DFT results

1. LaTe4Tl5 (C2/m), (110)-oriented surface, 8.9 Å film: TASK electron affinity 2.3 eV